DFT results

monoclinic TiVO4 (P2_1/m), (0 1 0) facet, thickness t = 5.5 Å; r²SCAN; electron affinity χ 4.95 eV